Computed values

Calculations on Rb2LaBiS4 (P2/m) (at 1 GPa) with r2SCAN meta-GGA yield a speed of sound (shear waves, polycrystal) of 2.318 km/s and a θD from elastic constants of 249.5 K.
With r2SCAN meta-GGA, we obtain for Hg2Be3Se3Te2 (Cm) (-1% uniaxial strain along [010]) a theoretical Eg^dir of 0.808 eV.
With PBEsol0, we obtain for CsKTeSe (P3m1) (+2.4% uniaxial strain along [11-20], other dimensions held) a theoretical bandgap energy of 2.1 eV.
With DFT (PBEsol), we obtain for dicobalt carbide (P-31m, no. 162) a formation energy from the elements of 0.1 eV per atom. Experiment gives Co2C (Pnnm) a formation enthalpy of 16.7 kJ/mol (298 K).
With PET-OMat-S (machine-learned potential), we obtain for CoPt5Cu4 (P4/mmm, no. 123) a bulk elastic modulus of 186 GPa.
With r2SCAN meta-GGA, we obtain for H2AlCl5 (P1, no. 1) (remark: doubtful: it includes the strain energy of another functional's geometry) a formation energy from the elements of -1.1 eV per atom.
Calculations on Ru2CoNiSi4 (Cmmm, no. 65) (+0.5% biaxial strain in the (010) plane) with DFT (PBEsol) (remark: doubtful: the average over energy may be far from the value at the Fermi level itself, and can even change the other way) yield an electronic DOS in a window of about ±0.2 eV centered on the Fermi energy of 0.648 states/eV per atom.
With HSEsol, we obtain for CsRbNa2SeS (Amm2, no. 38) a theoretical bandgap energy of 3.0 eV.